Simulation summary

[SevenNet-0 (machine-learned potential)] cubic SrAu4Sb in F-43m, no. 216, neutral boron at an interstitial site, 24-atom supercell, elemental reference states: formation energy E_f = 1.0 eV
[HSE06] Si2CGe in Pmm2, neutral Ge vacancy (site 3 of 3), 48-atom cell, from the pure elements (remark: doubtful: it includes the strain energy of another functional's geometry): formation energy E_f = 0.3 eV